Calculated properties

Neutral antisite W on the Se sublattice (site 4 of 4) in monoclinic WMoSe4 (C2/m, #12) (24-atom cell, μi = μi(pure element)) was studied in rev-vdW-DF2, where its E_form equals 5.7 eV.